Simulation summary

Q: What does r2SCAN+rVV10 give for the reaction O-W(NtBu)2(NMe2)* + H → O-W(NtBu)2* + HNMe2 (ligand's removal by a hydrogen atom; following O-H* + W(NtBu)2(NMe2)2 → O-W(NtBu)2(NMe2)* + HNMe2; the grafted W is bonded to one O of the surface) on α-cristobalite SiO2(101) with 4.9 single silanols per nm² (1.63 nm² cell)?
A: The H-N distance at the transition state (a bond that the reaction forms) is 1.39 Å, the W-N distance at the transition state (a bond that the reaction breaks) is 2.17 Å and the lower bound on the transition state's imaginary frequency is 1364 cm-1.

Q: What does r2SCAN+rVV10 give for the reaction NH2* + H2S → SH* + NH3 (surface group's replacement) on amorphous Si3N4 with 4.3 NH2 and 4.3 NH per nm² (1.16 nm² cell) (remark: one patch of a glass that a learned potential made)?
A: The H-N distance at the transition state (a bond that the reaction forms) is 1.02 Å, the Si-S distance at the transition state (a bond that the reaction forms) is 2.73 Å, the S-H distance at the transition state (a bond that the reaction breaks) is 2.49 Å and the Si-N distance at the transition state (a bond that the reaction breaks) is 1.87 Å.